DFT results

At the the study of adsorption in HSE06 (starting from r2SCAN+rVV10's structures) level, the (001) surface plane of Sr3GeI2 (C2/m, #12) (slab: large) shows a HSE06 adsorption energy of CO of -0.47 eV. According to DFT-r2SCAN, GaScO3 (P6_3/mmc, #194) has an atomic volume of 11.0 Å3/atom. According to DFT-r2SCAN, Ga4CoCsSb2 (P4/mmm, #123) has a bulk modulus B_0 of 42 GPa. At the DFT-PBEsol level, Pa3YN4 (P4/nmm, #129) shows an enthalpy of formation of -1.78 eV/atom. According to DFT-r2SCAN, the (321) surface plane of Pd12Ta (Im-3, #204) has a surface formation energy of 1.71 J/m². According to DFT-r2SCAN, Zr6N5 (C2/m, #12) has a bulk modulus B_0 of 226 GPa. According to r2SCAN+rVV10, Pr3CBr5 (C2/m, #12) has an atomic volume of 29.4 Å3/atom. At the DFT-r2SCAN level, Al8ZnPt4Ni6Ti (P4mm, #99) shows a shear modulus of 69 GPa and a Young modulus of 183 GPa. At the DFT-r2SCAN level, IrNb3B4 (P-6m2, #187) (element: Ir) shows a γ (most stable face and termination) of 2.44 J/m², a work function of the most stable termination of the lowest-energy surface of 4.37 eV and a top-view Ir coverage of the most stable facet of 95 %. According to r2SCAN+rVV10, Ba4AsTe2Br (I4/mmm) has a shear modulus of 18 GPa and a Young modulus of 44 GPa. At the r2SCAN+rVV10 level, Ca4GeSe5 (P2_1/m, #11) shows a magnetic moment of 0.00 μB per atom. At the DFT-r2SCAN level, InSn4Sb (R3m) (no spin) shows an atomic volume of 34.6 Å3/atom.